[RPBE//r2SCAN+rVV10] amorphous HfO2 with an unpassivated surface, reaction Hf* + Hacnac(g) → Hf(acnac)* + H* (on O) (acnac = 4-iminopent-2-en-2-olate) at a top Hf atom (originally bonded to 5 O), surface unit cell of 1.19 nm² (remark: not checked against measurements; one patch of a glass that a learned potential made): reaction energy for uptake of the ligand = -1.23 eV